Computed values

Ga2Rh3Y [#191]; rev-vdW-DF2; formation energy -0.75 eV/atom
Sn8Cu2AuIn [#139]; r2SCAN+rVV10; formation energy 0.08 eV/atom
Hf2N2Se [#164]; DFT (PBEsol); formation energy -1.79 eV/atom
Mo9V2Ti [#71]; HSE06 hybrid DFT; formation energy -0.11 eV/atom
Zr2AuZn [Cmmm]; DFT (PBEsol); formation energy -0.40 eV/atom
AuKRbP [#40]; BEEF-vdW; formation energy -0.49 eV/atom
CuNaRb3I5 [#44]; HSE06 hybrid DFT; formation energy -1.34 eV/atom
W2AlTa [#225]; DFT (PBEsol); formation energy 0.14 eV/atom
LaInTe2 [Amm2]; mBEEF; formation energy -1.22 eV/atom
Al2PTaO8 [Cmmm]; DFT-LDA (remark: doubtful: it includes the strain energy of another functional's geometry); formation energy -3.00 eV/atom
Sn2HgPbSe4 [#47]; r2SCAN+rVV10 (remark: doubtful: it includes the strain energy of another functional's geometry); formation energy -0.41 eV/atom
TaGeSi [#12]; DFT (PBEsol); formation energy -0.38 eV/atom
Sr4SSe3 [P4/mmm]; SevenNet-l3i5 (machine-learned potential); formation energy -2.08 eV/atom
ZrPtGeSi [Pmn21]; PET-OMat-S (machine-learned potential); formation energy -0.62 eV/atom
Sn2Ge2RuP4 [P1]; DFT (PBEsol); formation energy -0.19 eV/atom
CsNbCl6 [R-3]; r2SCAN meta-GGA; formation energy -1.78 eV/atom
Al2GeO5 [Cmcm]; r2SCAN+D3(BJ); formation energy -2.74 eV/atom
NiLaB2 [#38]; r2SCAN meta-GGA; formation energy -0.30 eV/atom
YCsSe2 [#166]; r2SCAN meta-GGA; formation energy -2.04 eV/atom
BaPt2In2 [I4/mmm]; DFT (PBEsol); formation energy -0.66 eV/atom
SnFeMnTa [#216]; optPBE-vdW; formation energy -0.09 eV/atom
CuCsI2 [#129]; HSE06 hybrid DFT; formation energy -1.04 eV/atom
AgZn2BaSi [#107]; PET-OMAD-S (machine-learned potential); formation energy -0.24 eV/atom
Al3InPAsSb2 [Amm2]; PET-OMAD-S (machine-learned potential); formation energy -0.22 eV/atom
CaYPt2 [P4/mmm]; PET-OMat-S (machine-learned potential); formation energy -1.08 eV/atom
KSeO4 [#2]; HSE06 hybrid DFT; formation energy -0.94 eV/atom
Ga5InP3Sb3 [#156]; r2SCAN meta-GGA; formation energy -0.24 eV/atom
Ti3Pt3Ge2C [I-4m2]; WC; formation energy -0.39 eV/atom
AlSc2Cs3Sb3H3 [#146]; DFT (PBEsol); formation energy -0.42 eV/atom
Sn5Ge4Pb3 [#156]; HSE06 hybrid DFT (remark: doubtful: it includes the strain energy of another functional's geometry); formation energy 0.17 eV/atom
Ru3Al2Sn [P-3m1]; MACE-MPA-0 (machine-learned potential); formation energy -0.46 eV/atom
Hf2NbBi [P4/mmm]; HSE06 hybrid DFT; formation energy -0.20 eV/atom